Calculated properties

formula  symmetry  system  method  computed band gap [eV]
orthorhombic In2Se (diindium selenide)  Cmcm  (001)-oriented surface, 9.0 Å thick film  SOGGA  0.00
monoclinic Rb2AgCl7 (010)  C2/m  13.7 Å thick film  HSE06 hybrid DFT  1.73
trigonal Co6PdNi (11-20)  P3m1  5.0 Å thick film  r2SCAN meta-GGA  0.00
monoclinic Au6Ag5Ge (010)  C2/m  4.3 Å thick film  r2SCAN meta-GGA  0.00